AlInBSb3 in No. 44 by PBEsol → bulk modulus B 59 GPa
Sn2AuLi2 in No. 141, (001) surface, 14.7-Å-thick slab by PBEsol → γ_surf 0.99 J m⁻²